Simulation summary

MgPb2F6 [#164]
functional: DFT (PBE)
unit cell dimension a: 4.106 Å
c lattice constant: 9.654 Å
volumetric mass density: 6.510 g/cm^3
average nearest-neighbor distance ⟨d_NN⟩: 2.299 Å

CaB2PtO6 [#148], (10-10) in-plane biaxial strain of +1.5%
functional: PW91
remark: doubtful
m_h* (harmonic average over directions): 2.331 m0

ZnCdMgTe3 [#156]
functional: MS2
m_h* (harmonic average over directions): 0.269 m0

VZrSiGe [#25], (001) biaxial strain, ε_∥ = +2.4%, ε_⊥ = 0
functional: DFT (PBE)
average DOS within approximately ±0.2 eV of the Fermi level: 0.937 states/eV per atom
strain energy: 18.22 meV/atom
mean in-plane stress σ_∥ (positive = tensile): 6.943 GPa

Na7AgB4O10 [P1]
functional: MACE-MPA-0 (machine-learned potential)
average volume per atom: 12 Å³/atom

ordered Hf0.25Ti0.75Si [#6]
functional: LAK
remark: doubtful: it includes the strain energy of another functional's geometry
formation energy per atom: -0.7 eV/atom

ordered Ga0.8Al0.2P [#82], in the unit cell of Ga4AlAs5
functional: DFT (PBEsol)
m_h* (harmonic average over directions): 0.175 m0

HfMn3Fe3Ge6 [P2]
functional: DFT (PBEsol)
min. Ge–1NN distance: 2.447 Å
d_max from Ge to its first coordination shell: 2.726 Å